With HSE12s, we obtain for RhCo2NiAg2 (P1, #1) (remark: doubtful: it includes the strain energy of another functional's geometry) an energy of mixing from RhCo3Ag2 and RhNi3Ag2 in the Cm structure of -4.220 meV/atom.